Sr2PdNiAs4 (Amm2), (010) surface, 11.1 Å film by SevenNet-l3i5 (machine-learned potential) -> surface energy σ 0.6 J m⁻²